First-principles data

- beta-brass (CuZn): LDA density of states within about 0.2 eV of the Fermi level 0.237 states/eV per atom, mean Fermi velocity 13.12 10⁵ m/s